Compound; Symmetry; Case; Functional; Remark; Result; experiment
W5Mo3; R32; (10-10) surface plane, 10.2 Å thin film; HISS; -; calculated band gap 0.00 eV; -
ScHfRuCo; F-43m; (110) surface, 6.7 Å film; HSE; doubtful; density of states within about 0.2 eV of the Fermi level 0.544 states/eV per atom; -
delta-AuSn; P6_3/mmc; point defect Zr_Sn, 1 in every 16 substituted; DFT-LDA; -; density of states within about 0.4 eV of the Fermi level 0.424 states/eV per atom; -
InAlPSb; P3m1; (11-20) surface plane, 4.2 Å thin film; vdW-DF2; doubtful: it includes the strain energy of another functional's geometry; surface energy 0.44 J/m²; -
SrRuCoAs2; I-4m2; -; HSE; -; density of states within about 0.4 eV of the Fermi level 0.283 states/eV per atom; -
cubic CsYbBr3; -; -; HSE; -; lattice constant a 5.789 Å; -
Cu4Hg2Si2S4TeSe3; P1; -; HSE; -; "density 5.765 g/cm³; mean distance to the nearest neighbour 2.296 Å; lattice constant a 6.692 Å; lattice constant b 6.757 Å; lattice constant c 8.030 Å; mean distance from Se to its 4 nearest neighbours 2.480 Å"; -
BPSe4; I-4; (100) surface plane, 5.6 Å thin film; r²SCAN; -; "mean distance to the nearest neighbour 2.085 Å; distance between the film's outermost nuclei 4.757 Å; shortest distance between two atoms 2.000 Å"; -
Ce3Pt3Bi4; I-43d; -; HSE; -; "calculated widest gap near the Fermi level 0.700 eV; calculated gap between filled and empty levels 0.700 eV"; band gap = 0.01 eV (Y3Au3Sb4 type, small hybridization gap)
CoNi3; R-3m; -; HSE; doubtful: it includes the strain energy of another functional's geometry; energy of formation -0.06 eV per atom; -
Ru2Ge3; P-4c2; Zn substituting for Ge (5-fold site), 1 in 24; r²SCAN; -; substitution energy 1.40 eV; -
Ti5IrGa2; I4/mmm; -; DFT-LDA; doubtful: it includes the strain energy of another functional's geometry; energy of formation -0.55 eV per atom; -
TaV3B4; Cm; -; r²SCAN; -; volume 9.6 Å³ per atom; -
CuAu5Sn4; I4; (110) surface plane, 17.8 Å thin film; HSE; doubtful: it includes the strain energy of another functional's geometry; surface energy 0.48 J/m²; -
LaCoN3; C2/m; -; r2SCAN+rVV10; -; volume 15.5 Å³ per atom; -
Sc2SeS; P6_3/mmc; -; SCAN+rVV10; -; density of states within about 0.4 eV of the Fermi level 0.396 states/eV per atom; -
Co3Ga; I4/mmm; (100) surface plane, 7.2 Å thin film; HSE; doubtful: it includes the strain energy of another functional's geometry; surface energy 1.47 J/m²; -
rock-salt lead polonide; -; point defect Pb_Po[0], Po-rich limit, 32-atom supercell; r²SCAN; -; defect formation energy 2.68 eV; -
Y8Cu5AuZn2; I4/mmm; -; HISS; -; calculated band gap 0.00 eV; -
Mn2FeCo; -; (11-20) thin film, ~7 Å thick, outermost Mn replaced by Ni; HSE; doubtful; work function 3.92 eV; -
RuNi2Cu; P4/mmm; (110) surface, 5.4 Å film; DFT-LDA; -; work function 4.91 eV; -
In4PAs2Sb; P-42m; neutral Sb-on-P antisite, 32-atom cell, from the pure elements; r2SCAN+SOC; doubtful: it includes the strain energy of another functional's geometry; defect formation energy 0.22 eV; -
HfZr3N4; P-6m2; point defect V_N[0] (next to 6 Zr), 32-atom cell, μi = μi(pure element); PET-OMat-S (machine-learned potential); -; defect formation energy 3.46 eV; -
Sr3MgIn2; P2/m; -; GGA-PBEsol; -; "density of states within about 0.4 eV of the Fermi level 0.686 states/eV per atom; shear modulus (Hill average) 17.35 GPa; Young's modulus (Hill average) 43.12 GPa; Poisson's ratio (Hill average) 0.243; longitudinal speed of sound in a polycrystal 3.426 km/s; transverse speed of sound in a polycrystal 1.996 km/s"; -
Ta2W2Mo; R-3m; -; GGA-PBEsol; -; "elastic constant C33 398.6 GPa; elastic constant C44 112.6 GPa; Poisson's ratio (Hill average) 0.332; longitudinal speed of sound in a polycrystal 4.886 km/s; transverse speed of sound in a polycrystal 2.450 km/s; elastic Debye temperature 323.0 K"; -
Ti3TaAl2N2; P3m1; O substituting for N (next to 3 Ta and 3 Ti), 1 in 8; r2SCAN+D3(BJ); -; density of states within about 0.4 eV of the Fermi level 0.427 states/eV per atom; -
YNi3AuB; P-31m; point defect Se_B, 1 in every 6 substituted; HSE03; -; density of states within about 0.4 eV of the Fermi level 0.368 states/eV per atom; -
Sn3Ge6Si; Cm; point defect Sb_Ge (site 2 of 6), 1 in every 18 substituted; r²SCAN; -; substitution energy 0.73 eV; -
SiC; R3m; sheet, 3 layers; TASK; -; hole mass (harmonic mean over directions) 0.877 m_e; -
GaAl3P2Sb2; Cm; -; r²SCAN; doubtful: two programs disagree under PBEsol; mean electron mass 0.33 electron masses; -
CaLa5Au6; C2/m; -; AM05; -; density of states within about 0.4 eV of the Fermi level 0.858 states/eV per atom; -
ZrCuGaGe; P4/nmm; point defect Li_Cu, 1 in every 8 substituted; r²SCAN; -; "lattice constant a 3.829 Å; lattice constant c 9.040 Å; mean distance from the doped site to its 12 nearest neighbours 2.738 Å; change in volume per atom 0.229 %"; -